Computed values

| formula | space group | theory | remark | density of states within about 0.2 eV of the Fermi level [states/eV per atom] | mean Fermi velocity [10⁵ m/s] |
|---|---|---|---|---|---|
| LaZr | Pm-3m | HSEsol | doubtful | 0.996 | 3.783 |